Simulation summary

Within RPBE//rev-vdW-DF2, the reaction tmeda* → CH3N(CH3)CH2CHN(CH3)CH3* + H* on Al-terminated NiAl(100) (tmeda: tetramethylethylenediamine) is found to have an activation energy (Ea) relative to the adsorbed reactant state of 1.40 eV and a transition-state level on the energy profile, with the gas-phase reactant as zero of 1.23 eV.